According to r²SCAN+rVV10//rev-vdW-DF2, the reaction HfF4(g) + 1/2 H2(g) + NH3(g) → HfN(s) + 4 HF(g) (remark: this method missed its lab check, putting depositions too far uphill) has a ΔE$_{el}$ for the reaction of 3.67 eV, a ΔG$_{rxn}$ (200 °C, each gas at 1 bar) of 2.83 eV, a ΔG$_{rxn}$ (300 °C, each gas at 1 bar) of 2.66 eV and a ΔG$_{rxn}$ (400 °C, each gas at 1 bar) of 2.49 eV.